Computed values

[DFT-LDA] perovskite CaTiO3, (110) film clamped to the lattice of SrRuO3, space group Pna21, pseudocubic axes a ≤ b (remark: the same calculation in r2SCAN+rVV10 missed its lab check; the cell is polar, so this may be a frozen ferroelectric's response; r2SCAN+rVV10 missed a lab check of how strain shifts anatase's soft mode): soft-mode wavenumber along a = 125 cm^-1, soft TO mode frequency for E ∥ b = 125 cm^-1, frequency of the soft mode polarized along c = 139 cm^-1, relative contribution of the soft mode to the lattice dielectric constant along a = 0.40, relative contribution of the soft mode to the lattice dielectric constant along b = 0.40, fractional soft-mode contribution to ε_ion along c = 0.41
[DFT (PBEsol)] TiO2:Ta (anatase, 4 Ta in place of Ti plus 1 vacant Ti site per 12 f.u.), relaxed to zero stress, lowest-energy configuration sampled, SG P1, axes as in ideal anatase, a ≤ b (remark: the same calculation in r2SCAN+rVV10 missed its lab check): soft-mode wavenumber along a = 223 cm^-1, soft TO mode frequency for E ∥ b = 184 cm^-1, frequency of the soft mode polarized along c = 296 cm^-1, relative contribution of the soft mode to the lattice dielectric constant along a = 0.15, relative contribution of the soft mode to the lattice dielectric constant along b = 0.24, fractional soft-mode contribution to ε_ion along c = 0.20
[DFT-LDA] a (110) superlattice of rutile TiO2 and SiO2, 2 and 2 cation planes in turn, stress-free, space group Pma2, the ideal rutile cell's axes a ≤ b (remark: the same calculation in r2SCAN+rVV10 missed its lab check; functionals disagree on whether it's polar; the cell is polar, so this may be a frozen ferroelectric's response; its symmetry isn't settled; undoped rutile TiO2 comes out much too soft): soft-mode wavenumber along a = 202 cm^-1, soft TO mode frequency for E ∥ b = 202 cm^-1, frequency of the soft mode polarized along c = 24 cm^-1, relative contribution of the soft mode to the lattice dielectric constant along a = 0.12, relative contribution of the soft mode to the lattice dielectric constant along b = 0.12, fractional soft-mode contribution to ε_ion along c = 0.97
[DFT (PBEsol)] rutile TiO2, (111) film strained 25% of the way to the lattice of MoO2, space group C2/c, the ideal rutile cell's axes a ≤ b (remark: the same calculation in r2SCAN+rVV10 missed its lab check; r2SCAN+rVV10 missed a lab check of how strain shifts anatase's soft mode; undoped rutile TiO2 comes out much too soft): soft-mode wavenumber along a = 95 cm^-1, soft TO mode frequency for E ∥ b = 95 cm^-1, frequency of the soft mode polarized along c = 72 cm^-1, relative contribution of the soft mode to the lattice dielectric constant along a = 0.21, relative contribution of the soft mode to the lattice dielectric constant along b = 0.21, fractional soft-mode contribution to ε_ion along c = 0.46
[DFT-LDA] anatase TiO2 with 3 Sc_Ti + 1 Sc_i per 16 f.u., relaxed to zero stress, lowest-energy configuration sampled, SG P1, axes as in ideal anatase, a ≤ b (remark: the same calculation in r2SCAN+rVV10 missed its lab check; the cell is polar, so this may be a frozen ferroelectric's response): soft-mode wavenumber along a = 52 cm^-1, soft TO mode frequency for E ∥ b = 40 cm^-1, frequency of the soft mode polarized along c = 331 cm^-1, relative contribution of the soft mode to the lattice dielectric constant along a = 0.55, relative contribution of the soft mode to the lattice dielectric constant along b = 0.29, fractional soft-mode contribution to ε_ion along c = 0.11
[r2SCAN+rVV10] perovskite modification of SrTiO3, (110) film at -1% biaxial strain, space group Imm2, pseudocubic axes a ≤ b (remark: this method missed its lab check; functionals disagree on whether it's polar; the cell is polar, so this may be a frozen ferroelectric's response; r2SCAN+rVV10 missed a lab check of how strain shifts anatase's soft mode; omits the quantum motion that keeps real SrTiO3 non-polar): soft-mode wavenumber along a = 43 cm^-1, soft TO mode frequency for E ∥ b = 43 cm^-1, frequency of the soft mode polarized along c = 99 cm^-1, relative contribution of the soft mode to the lattice dielectric constant along a = 0.29, relative contribution of the soft mode to the lattice dielectric constant along b = 0.16, fractional soft-mode contribution to ε_ion along c = 0.98
[DFT-LDA] rutile TiO2 with 1 C for Ti in 8 formula units, stress-free, space group Cm, the ideal rutile cell's axes a ≤ b (remark: the same calculation in r2SCAN+rVV10 missed its lab check; the cell is polar, so this may be a frozen ferroelectric's response; undoped rutile TiO2 comes out much too soft): soft-mode wavenumber along a = 84 cm^-1, soft TO mode frequency for E ∥ b = 84 cm^-1, frequency of the soft mode polarized along c = 99 cm^-1, relative contribution of the soft mode to the lattice dielectric constant along a = 0.45, relative contribution of the soft mode to the lattice dielectric constant along b = 0.16, fractional soft-mode contribution to ε_ion along c = 0.36
[DFT (PBEsol)] Ruddlesden-Popper phase Ba2ZrO4, fully relaxed, space group P42/ncm, axes of the ideal Ruddlesden-Popper cell with a ≤ b (remark: the same calculation in r2SCAN+rVV10 missed its lab check; functionals give different space groups): soft-mode wavenumber along a = 95 cm^-1, soft TO mode frequency for E ∥ b = 95 cm^-1, frequency of the soft mode polarized along c = 153 cm^-1, relative contribution of the soft mode to the lattice dielectric constant along a = 0.56, relative contribution of the soft mode to the lattice dielectric constant along b = 0.56, fractional soft-mode contribution to ε_ion along c = 0.48
[DFT-LDA] (La, Al) co-substituted perovskite CaTiO3 (3 La on Ca sites and 3 Al on Ti sites per 8 formula units), single quasirandom supercell with P1 symmetry at zero stress, pseudocubic axes a, b, c from shortest to longest (remark: the same calculation in r2SCAN+rVV10 missed its lab check; the perovskite cell's tilts and polarity may come from its cation order; the cell is polar, so this may be a frozen ferroelectric's response): soft-mode wavenumber along a = 127 cm^-1, soft TO mode frequency for E ∥ b = 165 cm^-1, frequency of the soft mode polarized along c = 149 cm^-1, relative contribution of the soft mode to the lattice dielectric constant along a = 0.16, relative contribution of the soft mode to the lattice dielectric constant along b = 0.19, fractional soft-mode contribution to ε_ion along c = 0.10
[DFT (PBEsol)] anatase TiO2:Al (2 Al replacing Ti, 1 O vacancy, 16-formula-unit cell), one SQS supercell relaxed to zero stress, P1 symmetry, parent anatase axes, a ≤ b (remark: the same calculation in r2SCAN+rVV10 missed its lab check): soft-mode wavenumber along a = 147 cm^-1, soft TO mode frequency for E ∥ b = 262 cm^-1, frequency of the soft mode polarized along c = 310 cm^-1, relative contribution of the soft mode to the lattice dielectric constant along a = 0.09, relative contribution of the soft mode to the lattice dielectric constant along b = 0.10, fractional soft-mode contribution to ε_ion along c = 0.13
[DFT-LDA] 4-formula-unit perovskite SrTiO3 cell containing 1 Zn and 2 Nb in place of Ti atoms, minimum-energy configuration among those sampled, fully optimized, P1 symmetry, a ≤ b ≤ c in pseudocubic notation (remark: the same calculation in r2SCAN+rVV10 missed its lab check; the cell is polar, so this may be a frozen ferroelectric's response; omits the quantum motion that keeps real SrTiO3 non-polar): soft-mode wavenumber along a = 54 cm^-1, soft TO mode frequency for E ∥ b = 84 cm^-1, frequency of the soft mode polarized along c = 57 cm^-1, relative contribution of the soft mode to the lattice dielectric constant along a = 0.89, relative contribution of the soft mode to the lattice dielectric constant along b = 0.27, fractional soft-mode contribution to ε_ion along c = 0.53
[r2SCAN+rVV10] perovskite modification of PbTiO3, (001) film, +2% biaxial epitaxial strain, Amm2, apc ≤ bpc (remark: this method missed its lab check; the cell is polar, so this may be a frozen ferroelectric's response; r2SCAN+rVV10 missed a lab check of how strain shifts anatase's soft mode): soft-mode wavenumber along a = 45 cm^-1, soft TO mode frequency for E ∥ b = 45 cm^-1, frequency of the soft mode polarized along c = 72 cm^-1, relative contribution of the soft mode to the lattice dielectric constant along a = 0.90, relative contribution of the soft mode to the lattice dielectric constant along b = 0.90, fractional soft-mode contribution to ε_ion along c = 0.74